Mn5Al2 [#166] by PBEsol (remark: doubtful) -> volume 11.3 Å³ per atom
Be2Zn3SSe4 [#160] by HSE06 -> volume 20.1 Å³ per atom
PdNi2AuSn2 [#65] by MACE-MPA-0 (machine-learned potential) -> volume 18.3 Å³ per atom
Mg2Zn3Te5 [#160] by MACE-MPA-0 (machine-learned potential) -> volume 31.7 Å³ per atom
In3AlO6 [#187], -0.8% [11-20] uniaxial strain by MACE-MPA-0 (machine-learned potential) -> volume 12.7 Å³ per atom
B2NP [#156], (10-10) in-plane biaxial strain of +2% by HSEsol -> volume 8.9 Å³ per atom
Cs3Cu3As2 [#166] by LDA -> volume 27.7 Å³ per atom
MgHf2Pd3 [#123] by LDA -> volume 16.6 Å³ per atom